Computed values

According to PBE0-D3(BJ)/SMD//B3LYP-D4 with no outer waters and a literature proton hydration energy, the solution-phase equilibrium [Sc(C<sub>2</sub>H<sub>6</sub>O<sub>7</sub>P<sub>2</sub>)(H<sub>2</sub>O)<sub>5</sub>]⁺ ⇄ [Sc(C<sub>2</sub>H<sub>5</sub>O<sub>7</sub>P<sub>2</sub>)(H<sub>2</sub>O)<sub>4</sub>] + H⁺ + H<sub>2</sub>O (solvent: water) (ligand, in any protonation state: 1-hydroxyethane-1,1-diphosphonate) (remark: the same calculation in ωB97M-V/SMD missed its lab check; the method's mean absolute error on like measurements is 4.1 log units) has a pKa at 25 °C of 1.7.
According to DFT-r2SCAN, Mg-Sn co-doped wurtzite GaN with 12.5% Mg and 12.5% Sn on the cation sites (zero stress, one Ga<sub>36</sub>Mg<sub>6</sub>Sn<sub>6</sub>N<sub>48</sub> special quasirandom structure (SQS), single-domain) (remark: not checked against measurements) has an elastic constant C11 of 315 GPa, an elastic constant C12 of 122 GPa, an elastic constant C13 of 92 GPa, an elastic constant C33 of 326 GPa and an elastic constant C44 of 85 GPa.
At the PBEsol + non-self-consistent spin-orbit coupling on rescaled r2SCAN geometries level, a suspended (001)-oriented film, 1.82 nm in thickness, of hafnium disilicide (HfSi<sub>2</sub>) [Cmcm, no. 63] (10-monolayer film, J ∥ [1-10], 300 K) (remark: not checked against measurements) shows a ballistic conductance per width (Fermi level shifted by -0.2 eV) of 5.80 G₀/nm, a ballistic conductance per width (Fermi level shifted by -0.1 eV) of 5.37 G₀/nm, a ballistic conductance per width (Fermi level shifted by +0.1 eV) of 2.67 G₀/nm and a ballistic conductance per width (Fermi level shifted by +0.2 eV) of 1.70 G₀/nm.
At the PBEsol on HSE06 geometries level, a copper interstitial next to lanthanum at the hafnium position in monoclinic hafnium(IV) oxide [P2<sub>1</sub>/c, no. 14] (charge -1, spin 1/2, about C1 symmetry, nucleus: Hf with 7 O at 2.10 to 2.26 Å and 1 Cu at 2.69 Å, 2.69 Å from the atom with the most spin) (remark: this charge is never the stable one) shows a net spin on the atom (in its Voronoi cell) of 0.087 electrons.
At the ωB97X-D3(BJ) level, the gas-phase protolysis ScCp2Cl + HCl → ScCpCl2 + CpH shows an activation entropy at 298 K and 1 bar (from separated reactants, singlet path) of -157.9 J/(mol K) and a zero-point contribution to the activation enthalpy (from separated reactants, singlet path) of -0.5 kJ/mol.
At the HSE06 on r2SCAN geometries level, an O atom (bonded to 1 In, 1 Ga and 1 Zn; 3.09 Å from the defect) at an O vacancy with one H 3.4 Å away (charge -1; as H on metal; the missing O was bonded to 1 Ga and 3 Zn; the metals nearest to the vacant site are Zn at 1.5 Å, Ga at 1.6 Å, Zn at 2.8 Å, Zn at 3.3 Å and Zn at 3.4 Å) in amorphous In-Ga-Zn-O (In:Ga:Zn = 1:1:2) (remark: such values missed their lab check; a learned potential made the glass; metals trap two of the electrons, and in HSE06 such forms are almost never as stable as charge +1) shows a quadrupole coupling C_Q of ¹⁷O of 4.11 MHz.
At the G0W0@ωB97X-D3(BJ)//ωB97X-D3(BJ) level, gaseous Ir(OH)3 (name: trihydroxoiridium) (remark: not checked against measurements) shows a binding energy of occupied level 7 (counted from the highest, with levels of like energy grouped) of 17.6 eV and a binding energy of occupied level 8 (counted from the highest, with levels of like energy grouped) of 31.2 eV.
According to PBEsol ΔSCF on r2SCAN+rVV10 geometries, a surface Ti atom (bonded to 5 O, and to O of the adsorbate; 0.7 Å below the adsorbate-free surface's top heavy atom) beside intact adsorbed SiMe3(OMe) on bare anatase TiO2(101) (coverage 0.86 per nm²) (remark: its lab check passed, but had no case like this; less sure, as electrons probably drifted into a level that the hole pulls down; less sure for a transition metal in a compound) has a core-level Ti 2p3/2 binding-energy shift (relative to the substrate's own line) of 0.02 eV.
At the DFT-r2SCAN level, nitrogen at the oxygen position next to germanium at the indium position in bixbyite diindium trioxide (charge +3, C1 symmetry, local vibrational mode: the 2nd highest of 2, mainly a stretch of Ge-N) (remark: its lab check passed, but had no case like this) shows a harmonic wavenumber of 685 cm-1 and a harmonic wavenumber (¹⁵N in place of ¹⁴N at the defect's N) of 667 cm-1.
According to rev-vdW-DF2//r2SCAN+rVV10, the etch step (*Ge)SiH3 + HCl(g) → *GeH + SiH3Cl(g) (HCl breaking the last Si-Ge back bond) on Ge(111), with one H on each top Ge atom (1.25 nm² cell) (remark: not checked against measurements) has an adsorption energy before reaction (negative if bound) of -0.18 eV, a reaction energy (from the separated reactants to the separated products) of -0.40 eV, a reaction energy (from the separated reactants to the adsorbed products, before desorption) of -0.60 eV and a desorption energy of the gaseous product of 0.21 eV.
At the rev-vdW-DF2//r2SCAN+rVV10 level, the reaction Hf(py)* + pyridine(g) → Hf(py)2* (py = pyridine) at a top Hf atom (originally bonded to 6 F) on amorphous-phase HfOF<sub>2</sub> (lateral cell area of 1.39 nm²) (remark: not checked against measurements; a state may be metastable; one site of one small amorphous model) shows a reaction energy of the ligand's uptake of -1.43 eV.
At the r2SCAN ΔSCF level, a metal with a share of the trapped electrons at an O vacancy (charge 0) in amorphous In-Ga-Zn-O (In:Ga:Zn = 3:1:2) (remark: not checked against measurements; a learned potential made the glass; some sites may ionize in a larger cell; some sites include a lasting rearrangement of the glass) shows a core-level In 3d binding-energy shift (relative to its element's mean in the defect-free film, mean over the 11 sites where it's bonded to 5 O) of -0.31 eV.
According to r2SCAN with half a core hole, an O atom (neighbours Ga at 1.88 Å (which has 3 O), In at 2.07 Å (5 O), In at 2.10 Å (6 O); 2.94 Å from the defect) at an O vacancy (charge 0; the missing O was bonded to 2 In, 1 Ga and 1 Zn; nearest metals Ga at 1.4 Å, In at 2.0 Å, In at 2.2 Å, Zn at 2.6 Å and Ga at 3.2 Å) in amorphous In-Ga-Zn-O (In:Ga:Zn = 3:1:1) (broadening = 1 eV, energy calibrated to expt. ZnO peak) (remark: such values missed their lab check; a learned potential made the glass; it may ionize in a larger cell) has an onset of the O K-edge absorption (where the cross-section reaches 0.25 Mb) of 531.18 eV, a centroid of the O K-edge absorption (over 528 to 548 eV) of 538.83 eV, a peak energy of the O K-edge absorption (1st of 2 peaks) of 532.8 eV and a peak energy of the O K-edge absorption (2nd of 2 peaks) of 539.1 eV.
According to DFT (LDA), perovskite KTaO3 ((110) film at -2% biaxial strain, space group Cmmm) (remark: not checked against measurements) has a strain energy relative to the stress-free cell of 69.8 meV per formula unit and a mean in-plane stress (positive if tensile) of -9.3 GPa.
According to DFT-r2SCAN, a Si dangling bond (backed by three N) with added H near the interface of Si3N4 on GaN(1-100) (5.0 Å into the amorphous Si3N4 from interface 2) (remark: one site in one model; a lower structure may be missing; not checked against measurements) has a binding energy (positive if bound) relative to interstitial H 4.6 Å into the amorphous Si3N4 (Fermi level at the CBM of GaN) of 0.61 eV.
According to PBEsol + non-self-consistent spin-orbit coupling on rescaled r2SCAN geometries, a free-standing 3.66 nm thick (001) film of Al3Zr [I4/mmm] (D023 structure, 25 atomic layers, both faces Al-terminated and cut 2.14 Å above the next Al/Zr layer) has a density of states at the Fermi level of 0.359 states/(eV atom).
At the HSE06 on r2SCAN geometries level, an O atom (bonded to 1 In and 2 Ga; 3.33 Å from the defect) at interstitial H (charge -1; as H on metal; nearest metals Ga at 1.5 Å, Ga at 2.6 Å, Ga at 2.6 Å, In at 2.9 Å and Zn at 3.2 Å) in amorphous In-Ga-Zn oxide (In:Ga:Zn = 1:4:1) (remark: such values missed their lab check; a learned potential made the glass; usually not the lowest form at this charge; includes a lasting rearrangement of the glass) shows a quadrupole coupling C_Q of ¹⁷O of 5.60 MHz.
According to DFT-r2SCAN, a calcium interstitial in Ta<sub>5</sub>N<sub>6</sub> [P6<sub>3</sub>/mcm, no. 193] (remark: not checked against measurements; the ideal crystal is unstable in this method) has a solution energy (against bulk Ca) of 0.06 eV.
According to PBEsol on HSE06 geometries, zirconium at the silicon position next to fluorine at the oxygen position in alpha-quartz silicon(IV) oxide [P3<sub>2</sub>21, no. 154] (charge 0, spin 1/2, about C1 symmetry, nucleus: F with 1 Si at 1.69 Å and 1 Zr at 2.24 Å, part of the defect, 2.24 Å from the atom with the most spin) (remark: this charge is never the stable one; in a test radical the isotropic part was over 25% off the all-electron value) has an isotropic ¹⁹F hyperfine coupling a of 537 MHz and an axial ¹⁹F hyperfine coupling b (A∥ = a + 2b) of 122 MHz.
According to DFT-r2SCAN, beryllium at the zirconium position in zirconium(III) nitride (ZrN) [Fm-3m, no. 225] (remark: not checked against measurements) has a solution energy (against bulk Be and bulk Zr) of 2.95 eV.
According to HSE06//r2SCAN+rVV10, S-substituted bixbyite Y<sub>2</sub>O<sub>3</sub>(111) (4.6 O per nm² replaced by S, starting from the bare surface) (lateral cell area of 1.94 nm²) (remark: a rebuilt layer, which a real surface needn't reach) has a highest occupied level of the slab's upper half (relative to vacuum) of -7.09 eV and a lowest unoccupied level of the slab's upper half (relative to vacuum) of -3.19 eV.
According to binary-encounter-Bethe (BEB) theory on G0W0 levels//ωB97X-D3(BJ), gaseous Si(SH)3 (name: tris(sulfanyl)silicon) (remark: not checked against measurements) has an electron-impact ionization rate coefficient (Maxwellian electrons, kT = 2 eV) of 7.7e-16 m³/s, an electron-impact ionization rate coefficient (Maxwellian electrons, kT = 3 eV) of 5.3e-15 m³/s, an electron-impact ionization rate coefficient (Maxwellian electrons, kT = 5 eV) of 3e-14 m³/s and an electron-impact ionization rate coefficient (Maxwellian electrons, kT = 10 eV) of 1.4e-13 m³/s.
According to HSE06 ΔSCF on r2SCAN geometries, rhenium at the aluminum position in corundum (aluminum(III) oxide) (charge +4, atom: O with 1 Re at 1.82 Å and 3 Al at 1.96 to 2.21 Å, 1.8 Å from the defect) (remark: such values missed their lab check; less sure, as charge may have moved towards the hole) has a core-level O 1s binding-energy shift (relative to the perfect crystal) of 3.01 eV.
According to DFT-r2SCAN, YCoSi<sub>2</sub> [Cmcm, no. 63] (remark: not checked against measurements) has a product ρλ of resistivity and mean free path (constant mean free path, along a) of 11.2 ×10⁻¹⁶ Ω m², a product ρλ of resistivity and mean free path (constant mean free path, along b) of 32.8 ×10⁻¹⁶ Ω m², a product ρλ of resistivity and mean free path (constant mean free path, along c) of 8.61 ×10⁻¹⁶ Ω m² and a product ρλ of resistivity and mean free path (constant mean free path, averaged over directions) of 12.7 ×10⁻¹⁶ Ω m².